Calculated properties

H interstitial defect in amorphous InGaZnO4, cooling rate = 3 K/ps (q = +1, hydroxyl with O–Zn = 1.93 Å and O–In = 2.11 Å, next O at 1.69 Å from H) was studied in r2SCAN (remark: a learned potential made the glass; this method's wavenumbers just missed their lab check), where its harmonic O-H stretching frequency equals 3196 1/cm, its O-H bond length equals 0.990 angstrom and its net charge on H by Bader partitioning equals 0.63 e.